HSE06 on r2SCAN+rVV10 geometries gives Mg-doped zinc-blende BeO (16.7% of cations replaced) (zero external stress, random alloy modelled by one Be40Mg8O48 SQS) (remark: not checked against measurements) a highest filled level relative to the wurtzite phase's (aligned at the anions) of -0.07 eV and a lowest empty level relative to the wurtzite phase's (aligned at the anions) of -0.26 eV.

HSE06 on r2SCAN+rVV10 geometries predicts that cubic rocksalt (B1) ZnO doped with zirconium on 2.08% of the cation sites, charge-balanced by vacancies on 2.08% of the cation sites (zero external stress, random alloy modelled by one Zn46ZrO48 SQS) (remark: not checked against measurements) has a highest filled level relative to the wurtzite phase's (aligned at the anions) of -0.23 eV and a lowest empty level relative to the wurtzite phase's (aligned at the anions) of 0.26 eV.